Simulation summary

With B1WC, we obtain for Ti2Pt2InSb (I-42d) ((001) biaxial strain, ε = +2.4%) a calculated smallest valence-to-conduction band gap at the same k-point of 1.433 eV.